DFT results

When rhombohedral Sb (space group R-3m) (-1% biaxial strain in the (0001) plane) is calculated with MACE-MPA-0 (machine-learned potential), the strain energy is 1.210 meV per atom and the average in-plane stress (tensile positive) is -0.593 GPa.
We ran MACE-MPA-0 (machine-learned potential) on Li3Fe3PdO8 (space group R-3m) (-0.8% biaxial strain in the (0001) plane) and found that its strain energy is 1.255 meV per atom and its average in-plane stress (tensile positive) is -2.403 GPa.
We ran PET-OMat-S+D3(BJ) (machine-learned potential) on CsAuBr₂Cl (space group Cm, No. 8) (-2% (100) biaxial strain) and found that its strain energy is 2.765 meV per atom and its average in-plane stress (tensile positive) is -0.685 GPa.
We ran PBE+D3(BJ) on Ca₃Ga₂O₅Cl₂ (space group I4/mmm, No. 139) (+1% uniaxial deformation along [110]) and found that its strain energy is 0.827 meV per atom and its uniaxial stress (tension positive) is 1.995 GPa.
When C15 NbCo₂ (space group Fd-3m, No. 227) (-1.5% (110) biaxial strain) is calculated with PET-MAD-S 1.6 (machine-learned potential), the strain energy is 7.049 meV per atom and the average in-plane stress (tensile positive) is -6.202 GPa.
We ran PET-OMat-S (machine-learned potential) on olivine LiMnPO₄ (+3% uniaxial deformation along [001]) (remark: not the ground state) and found that its strain energy is 4.116 meV per atom and its uniaxial stress (tension positive) is 3.900 GPa.
We ran MACE-MPA-0 (machine-learned potential) on wurtzite InSb (space group P63mc) (-0.5% biaxial strain in the (11-20) plane) and found that its strain energy is 0.379 meV per atom and its average in-plane stress (tensile positive) is -0.335 GPa.
When HfW₂TiO₈ (space group Pm, No. 6) (-3% uniaxial deformation along [010]) is calculated with PET-OMat-S (machine-learned potential) (remark: doubtful: it relaxed to a cell whose proportions differ from the given one's by over 8%), the strain energy is 9.075 meV per atom and the uniaxial stress (tension positive) is -7.768 GPa.
When wurtzite BN (+1% (0001) biaxial strain) is calculated with DFT (r2SCAN), the strain energy is 3.960 meV per atom and the average in-plane stress (tensile positive) is 10.53 GPa.
We ran GFN1-xTB (tight binding) on cubic GaN (+2.4% uniaxial deformation along [001]) and found that its strain energy is 2.329 meV per atom and its uniaxial stress (tension positive) is 2.429 GPa.
We ran DFT (PBE) on CuInTe₂ (space group I-42d, No. 122) (ε_biax = +2.25% in the (110) plane, all other strains zero) and found that its strain energy is 9.069 meV per atom and its average in-plane stress (tensile positive) is 2.028 GPa.
We ran PET-OMat-S (machine-learned potential) on Mn₂PtPd (space group Pmmm, No. 47) (+3.6% uniaxial deformation along [100]) (remark: doubtful: it relaxed to a cell whose proportions differ from the given one's by over 8%) and found that its strain energy is 3.798 meV per atom and its uniaxial stress (tension positive) is 1.658 GPa.